crystal  case  functional  remark  reaction energy (each species adsorbed separately) [eV]
reaction Ru(cymene)(tmm)* + O* → Ru(cyclo[C(C(CH3)2)CHCHC(CH3)CHCH])(tmm)* + OH* on Ru(0001)  cymene: p-cymene, tmm: trimethylenemethane  RPBE//rev-vdW-DF2  this method puts whole depositions too far uphill  -1.57
the reaction SiN(CH3)2* → N(CH3)2* + Si* on Mo(110)  -  RPBE//rev-vdW-DF2  not checked against measurements  0.21